Calculated properties

Q: What does r2SCAN+SOC give for the Pt2Nb3Ti4 (0001) surface in P-3m1, #164 (film 8.4 angstroms in thickness)?
A: The density of states within about 0.2 eV of the Fermi level is 1.608 states/eV per atom.

Q: What does r2SCAN+rVV10 give for the Pd6Ge2As (10-10) surface in P-62m, #189 (film 17.8 angstroms in thickness)?
A: The density of states within about 0.2 eV of the Fermi level is 0.224 states/eV per atom.